Calculated properties

At the r²SCAN level, Fe2Ni8Al [C2/m] shows an elastic constant (C11) of 331 GPa, an elastic constant (C12) of 165 GPa, an elastic constant (C13) of 103 GPa, an elastic constant (C22) of 258 GPa, an elastic constant (C23) of 166 GPa and an elastic constant (C33) of 341 GPa.
According to r2SCAN+rVV10, CsTmCdTe3 [Cmcm] has an elastic constant (C11) of 53.5 GPa, an elastic constant (C12) of 13.5 GPa, an elastic constant (C13) of 10.8 GPa, an elastic constant (C22) of 28.1 GPa, an elastic constant (C23) of 9.8 GPa and an elastic constant (C33) of 67.2 GPa.
At the r2SCAN+rVV10 level, talc (Mg3Si4O10(OH)2) [P-1] shows an elastic constant (C11) of 237 GPa, an elastic constant (C12) of 59.9 GPa, an elastic constant (C13) of -0.5 GPa, an elastic constant (C22) of 235 GPa, an elastic constant (C23) of 5.2 GPa and an elastic constant (C33) of 59.5 GPa.
At the r²SCAN level, Ir8Cu [I4/mmm] shows an elastic constant (C11) of 596 GPa, an elastic constant (C12) of 192 GPa, an elastic constant (C13) of 236 GPa, an elastic constant (C33) of 559 GPa, an elastic constant (C44) of 206 GPa and an elastic constant (C66) of 142 GPa.